DFT results

Nb_2 on hydroxylated m-HfO2(-111) (2.3 terminal and 2.3 bridging OH groups per nm²), lowest flat-lying form | r2SCAN+rVV10 | shortest Nb-Nb internuclear distance in the cluster 2.24 angstrom | shortest interatomic distance to O in the surface 2.17 angstrom | qB(cluster) 0.61 e | net spin magnetisation of the cluster by Hirshfeld partitioning 0.1 Bohr magnetons | cluster–support adhesion energy, E_adh (gas-phase cluster fixed in the adsorbed geometry as reference, positive for binding) 4.23 eV
a 2-atom Nb cluster on Cu(100), lowest flat-lying form | r2SCAN+rVV10 | shortest Nb-Nb internuclear distance in the cluster 2.16 angstrom | shortest interatomic distance to Cu in the surface 2.58 angstrom | qB(cluster) 0.91 e | net spin magnetisation of the cluster by Hirshfeld partitioning 0.0 Bohr magnetons | cluster–support adhesion energy, E_adh (gas-phase cluster fixed in the adsorbed geometry as reference, positive for binding) 6.24 eV